Computed values

crystal	space group	theory	heat of formation [eV/atom]
TiYSi	P4/nmm	DFT (r2SCAN)	-0.7
AlSr₃O₄F	I4/mcm	r²SCAN+rVV10	-3.4